formula  space group  method  remark  formation energy referenced to the Cm phases of TaWS4 and NbWS4 [meV/atom]
ordered Ta0.5Nb0.5WS4  P1  r2SCAN+rVV10  doubtful: it includes the strain energy of another functional's geometry  -0.494